At the DFT-r2SCAN level, copper substituting for nitrogen (CuN) in cubic WN (tungsten mononitride) (Pm-3m) (remark: not checked against measurements) shows a heat of solution of copper (references: bulk Cu, N2) of 3.40 eV.